Task: estimate the r²SCAN result for Pd7In [I4/mmm] (at 7.5 GPa).
Answer: unit cell dimension a 3.901 angstrom, c-axis lattice parameter 15.67 angstrom, density ρ 11.98 g/cc, mean nearest-neighbor separation 2.747 angstrom, shortest In–neighbor distance in the first coordination shell 2.758 angstrom and longest In–X distance (X = first-shell neighbor) 2.779 angstrom